Calculated properties

r2SCAN ΔSCF on r2SCAN+rVV10 geometries predicts that a Mo atom (bonded to O and 4 Cl, and to 2 Si and Ti of the surface) of intact adsorbed MoOCl4 on clean C54-TiSi2(001) (coverage 0.64 per nm²) (remark: its lab check passed, but had no case like this; the thin slab distorts; the surface is metastable, as it has a lower form; partly dissociated, with a bond stretched by over 18%; its calibration, in a metal, may not carry over; at best metastable, as a reacted form is lower; about the mean of a spin-split line; less sure for a transition metal in a compound) has a binding energy of the Mo 3d5/2 photoemission line (zero at the Fermi level, calibrated using one measured line) of 228.52 eV. r2SCAN ΔSCF on r2SCAN+rVV10 geometries gives a surface Mo atom (bonded to H and 10 Mo, and to Si of the adsorbate; level with the adsorbate-free surface's top heavy atom) beside intact adsorbed SiH2 on bare Mo(110) (coverage 0.89 per nm²) (remark: its lab check passed, but had no case like this; at best metastable, as a reacted form is lower) a binding energy of the Mo 3d5/2 photoemission line (zero at the Fermi level, calibrated using one measured line) of 227.62 eV, a ΔBE(Mo 3d5/2) vs. the substrate peak of -0.28 eV, an initial-state Mo 3d5/2 chemical shift referenced to the substrate signal of -0.26 eV and a core-hole screening contribution to the Mo 3d5/2 BE shift relative to the substrate signal of -0.02 eV. RPBE ΔSCF on r2SCAN+rVV10 geometries predicts that a Mo atom (bonded to 8 C, and to 4 Co of the surface) of intact adsorbed Mo(C6H6)2 on pristine Co(0001) (coverage 1.19 per nm²) (remark: its lab check passed, but had no case like this; partly dissociated, with a bond stretched by over 18%; its calibration, in a metal, may not carry over; about the mean of a spin-split line; less sure for a transition metal in a compound) has a binding energy of the Mo 3d5/2 photoemission line (zero at the Fermi level, calibrated using one measured line) of 227.77 eV. r2SCAN ΔSCF on r2SCAN+rVV10 geometries predicts that a Mo atom (in C6MoO6; bonded to 6 C, and to 2 Ta of the surface) of reacted Mo(CO)6 (split into C5MoO5 (on Ta) and CO (on Ta)) on bare θ-TaN(0001), ending in Ta (coverage 1.12 per nm²) (remark: its lab check passed, but had no case like this; the surface is metastable, as it has a lower form; its calibration, in a metal, may not carry over; other products may be lower; less sure for a transition metal in a compound) has a binding energy of the Mo 3d5/2 photoemission line (zero at the Fermi level, calibrated using one measured line) of 228.00 eV. r2SCAN ΔSCF on r2SCAN+rVV10 geometries gives a Mo atom (bonded to O and 4 Cl, and to O of the surface) of intact adsorbed MoOCl4 on Ir(111), with a quarter layer of O in fcc hollows (2×2) (coverage 0.98 per nm²) (remark: its lab check passed, but had no case like this; its calibration, in a metal, may not carry over; at best metastable, as a reacted form is lower; less sure for a transition metal in a compound) a binding energy of the Mo 3d5/2 photoemission line (zero at the Fermi level, calibrated using one measured line) of 229.87 eV.